DFT results

| Compound | System | Theory | Remark | C_Q(⁶⁷Zn) [MHz] |
|---|---|---|---|---|
| amorphous InGaZnO4 of low density (5.24 g/cm³) | Zn atom (bonded to 3 O and 1 H; to 4 O without the defect; 1.71 Å from the defect) at an O vacancy holding two H (charge 0; as two H on metals; the missing O was bonded to 2 Ga and 1 Zn; nearest metals Zn at 1.7 Å, Ga at 2.0 Å, Ga at 2.7 Å, Zn at 2.8 Å and Zn at 3.5 Å) | LAK on r2SCAN geometries | such values missed their lab check; a learned potential made the glass; includes a lasting rearrangement of the glass; the sign means little, as η is near 1 | -13.4 |